| compound | space group | functional | ΔE_f [eV/atom] | experimental value |
|---|---|---|---|---|
| Tl7V2O2Cl9 | Pmmm | r2SCAN+U+rVV10 | -1.4 | - |
| monoclinic Pr₅Ru₂O₁₂ | C2/m | DFT-r2SCAN | -2.8 | - |
| FeBr2F | Immm | r2SCAN+U+rVV10 | -1.3 | - |
| TiWP | P-62m | DFT-PBE | -0.8 | - |
| trigonal Li₂BeBr₄ | P3̄m1 | r2SCAN+rVV10 | -1.4 | - |
| spinel CuCr₂Se₄ | - | DFT-r2SCAN | -0.7 | - |
| Y2Al | Pnma | DFT-r2SCAN | -0.3 | - |
| orthorhombic YbGa | Cmcm | DFT-r2SCAN | -0.6 | - |
| monoclinic LiGaSeS | P2₁/c | DFT-PBE | -0.9 | - |
| tetragonal ScVAs | I4/mmm | DFT-r2SCAN | -1.0 | - |
| orthorhombic CsLuMgO₃ | Cmcm | r2SCAN+rVV10 | -2.9 | - |
| tetragonal Ce₂Ir₄Si₃P | P4mm | DFT-PBE | -1.0 | - |
| monoclinic Y₂Mn₆O₉ | C2/m | r2SCAN+U | -2.5 | - |
| La2IrO6 | P21/c | DFT-r2SCAN | -2.5 | - |
| Li3Mn2O5 | P-1 | r2SCAN+U | -2.2 | - |
| rhombohedral KAlTiO₄ | R3 | r2SCANh | -3.1 | - |
| Ni2TiS3 | P63/mmc | r2SCAN+rVV10 | -0.9 | - |
| EuIn2 | Imma | DFT-PBE | -0.5 | - |
| hexagonal LaPd₃B₂ | P6/mmm | DFT-r2SCAN | -0.4 | - |
| Mg3Ir | P63/mmc | DFT-r2SCAN | -0.3 | - |
| Cs2BaF4 | I-42d | DFT-HSE06 | -3.2 | - |
| orthorhombic Pr₂O₂(CO₃) | Ama2 | DFT-PBE | -2.7 | - |
| tetragonal BaAg₂Te₂ | I4/mmm | HSEsol | -0.9 | - |
| cubic NiReF₆ | Pn3̄ | r2SCAN+U | -2.3 | - |
| ZrRu2 | P63/mmc | DFT-r2SCAN | -0.4 | - |
| cubic CsNiCrCl₆ | F4̄3m | DFT-PBE | -1.0 | - |
| cubic Ca₄Mg₃In | Im3̄m | DFT-r2SCAN | -0.2 | - |
| tetragonal SrP₂N₄ | I4̄ | DFT-r2SCAN | -1.0 | - |
| rock-salt MgSe | Fm3̄m | HSEsol | -1.4 | formation enthalpy = -272.3 kJ/mol (rocksalt, 298 K) |
| POF3 | R3m | r2SCAN+D4 | -2.6 | - |
| monoclinic RbFeCl₃ | C2/c | r2SCAN+U+rVV10 | -1.7 | - |
| cubic Ba₂CeMoO₆ | Fm3̄m | DFT-r2SCAN | -3.0 | - |